Formula & Space group & Theory & Result & expt. \\
\hline
HfZr$_2$ & P6/mmm, No. 191 & r2SCAN & calculated density 8.84 g/cc; E$_{compound}$ − E$_{competing}$ phases -19 meV/atom; cohesive energy per atom 5.96 eV atom⁻¹; DOS(E$_F$) 0.67 per eV per atom & - \\
RbNaTa2O6 & P4/mmm & r²SCAN+rVV10 & calculated density 7.46 g/cc; E$_{compound}$ − E$_{competing}$ phases 16 meV/atom; cohesive energy per atom 6.45 eV atom⁻¹ & - \\
AlSbTeZn & R3m, No. 160 & r²SCAN+rVV10 & calculated density 4.94 g/cc; E$_{compound}$ − E$_{competing}$ phases 9 meV/atom; cohesive energy per atom 3.04 eV atom⁻¹ & - \\
Ca$_2$Ga$_3$Ru & P6$_3$/mmc, No. 194 & r2SCAN & calculated density 5.64 g/cc; E$_{compound}$ − E$_{competing}$ phases -11 meV/atom; cohesive energy per atom 3.68 eV atom⁻¹; DOS(E$_F$) 0.54 per eV per atom & - \\
F$_8$Li$_5$Mn & Cmmm, No. 65 & r²SCAN+U & calculated density 2.90 g/cc; E$_{compound}$ − E$_{competing}$ phases 50 meV/atom & - \\
ditungsten trinitride & Cm, No. 8 & r2SCAN & calculated density 12.52 g/cc; E$_{compound}$ − E$_{competing}$ phases -112 meV/atom; cohesive energy per atom 6.62 eV atom⁻¹; DOS(E$_F$) 0.02 per eV per atom & - \\
Cu$_3$Te$_4$Ti & P-43m, No. 215 & r²SCAN+rVV10 & calculated density 6.18 g/cc; E$_{compound}$ − E$_{competing}$ phases 10 meV/atom; cohesive energy per atom 3.79 eV atom⁻¹; DOS(E$_F$) 0.86 per eV per atom & - \\
ClF$_2$IPb$_2$ & P4/nmm, No. 129 & r²SCAN+rVV10 & calculated density 7.33 g/cc; E$_{compound}$ − E$_{competing}$ phases 2 meV/atom; cohesive energy per atom 3.68 eV atom⁻¹ & - \\
La3HgO & Pm-3m & r²SCAN+rVV10 & calculated density 8.26 g/cc; E$_{compound}$ − E$_{competing}$ phases -3 meV/atom; cohesive energy per atom 4.76 eV atom⁻¹; DOS(E$_F$) 0.63 per eV per atom & - \\
Al$_2$CHf$_4$N & P-3m1, No. 164 & r2SCAN & calculated density 10.26 g/cc; E$_{compound}$ − E$_{competing}$ phases 55 meV/atom; DOS(E$_F$) 0.37 per eV per atom & - \\
GaS & R-3m & r²SCAN+D4 & calculated density 3.90 g/cc; E$_{compound}$ − E$_{competing}$ phases 5 meV/atom & GaS (hexagonal, P63/mmc): density 3.75 g/cm³ \\
AuSi & Cmcm, No. 63 & PBEsol & calculated density 8.59 g/cc; E$_{compound}$ − E$_{competing}$ phases -9 meV/atom; DOS(E$_F$) 0.05 per eV per atom & - \\